When the antipolar Pbca polymorph of HfO2 containing 6.25% aluminum in its cation sublattice and 3.12% fluorine in its anion sublattice (stress-free, one quasi-random Hf30Al2O62F2 cell) is calculated with r2SCAN+rVV10, the ECN of F is 1.8 and the average bond length of F is 2.000 Å.

When the antipolar Pbca polymorph of HfO2 containing 12.5% aluminum in its cation sublattice and 6.25% fluorine in its anion sublattice (stress-free, one quasi-random Hf28Al4O60F4 cell) is calculated with r2SCAN+rVV10, the ECN of F is 2.4 and the average bond length of F is 2.186 Å.

We ran r2SCAN+rVV10 on ZrO2:Al,F (P21/c monoclinic) with 12.5% cation-site Al and 6.25% anion-site F (stress-free, one quasi-random Zr28Al4O60F4 cell) and found that its ECN of F is 1.9 and its average bond length of F is 2.069 Å.

When tetragonal P42/nmc ZrO2 with Gd substituting 3.12% of the cation sites and F substituting 1.56% of the anion sites (stress-free, one quasi-random Zr31GdO63F cell) is calculated with r2SCAN+rVV10, the ECN of F is 3.4 and the average bond length of F is 2.283 Å.